{"formula": "ZnInGaO4 (IGZO)", "sg": "#160", "case": "Zr atom occupying an In lattice site, ordered model, charge +1", "xc": "DFT-HSE06", "remark": "its small supercell probably lowers the symmetry", "separation between the zirconium atom and each of its 3 nearest oxygen atoms [angstrom]": 2.11, "k_stretch(Zr–O) for the 3 nearest O atoms [eV/Å²]": 5.4, "interatomic distance r between Zr and its 4th–6th closest O atoms [angstrom]": 2.16, "bond-stretching force constant k between Zr and its 4th through 6th closest O atoms [eV/Å²]": 2.8}
{"formula": "monoclinic HfO2", "sg": "P21/c", "case": "Zr on Hf's site, neutral", "xc": "DFT-PBEsol", "4th shortest Zr–O interatomic distance [angstrom]": 2.15, "bond-stretching force constant k between Zr and its 4th closest O atom [eV/Å²]": 3.9, "5th shortest Zr–O interatomic distance [angstrom]": 2.17, "bond-stretching force constant k between Zr and its 5th closest O atom [eV/Å²]": 3.4, "6th shortest Zr–O interatomic distance [angstrom]": 2.23, "bond-stretching force constant k between Zr and its 6th closest O atom [eV/Å²]": 2.0}
{"formula": "α-Ga2O3", "sg": "R-3c", "case": "Zr on Ga's site, charge +1", "xc": "DFT-r2SCAN", "separation between the zirconium atom and each of its 3 nearest oxygen atoms [angstrom]": 2.01, "k_stretch(Zr–O) for the 3 nearest O atoms [eV/Å²]": 12.3, "interatomic distance r between Zr and its 4th–6th closest O atoms [angstrom]": 2.16, "bond-stretching force constant k between Zr and its 4th through 6th closest O atoms [eV/Å²]": 4.4}